| Compound | Space group | Case | measured | Theory | Remark | Ionization potential [eV] |
|---|---|---|---|---|---|---|
| ordered Sn0.5Ge0.5S2 | - | neutral S vacancy in a sheet, 24 atoms per supercell | - | HSE06@PBE | doubtful | 6.5 |
| Ni2ScLuSb2 | R3m, rhombohedral | (11-20) surface plane, 4.3 Å thick film | - | r2SCAN | - | 3.7 |
| ordered Hf0.5Zr0.5O2 | Pmmn, orthorhombic | (010) surface plane, 3.6 Å thick film | - | PBE | - | 6.1 |
| Si2GeN4 | P21/m, monoclinic | (010) surface plane, 5.9 Å thick film | - | PBEsol | - | 6.0 |
| cotunnite-type CaH2 | Pnma | (010) surface, 3.5 Å film | - | PBE | - | 5.4 |
| AlGa2Sb3 | Imm2, orthorhombic | (100) surface plane, 8.7 Å thick film | - | PBE+D3(BJ) | - | 4.6 |
| AlIn2Sb3 | I-4m2, tetragonal | (100) surface plane, 9.1 Å thick film | - | rev-vdW-DF2 | - | 4.8 |
| SnHfS4 | C2/m, monoclinic | two-dimensional structure, layer number N = 1 | - | rSCAN | - | 6.9 |
| 4H-stannic selenide | - | two-dimensional structure, layer number N = 1 | - | PBE | - | 5.9 |
| Janus PtSSe | - | two-dimensional structure, thickness of 2 layers | - | optB88-vdW | doubtful | 6.2 |
| CuNaSe | P4/nmm, tetragonal | (100) surface plane, 10.1 Å thick film | - | r2SCAN | - | 3.5 |
| 4H-SnS2 | P63mc | sheet, 2 layers | SnS2 (P-3m1): ionisation energy = 6.54 eV | HSE06 | - | 7.3 |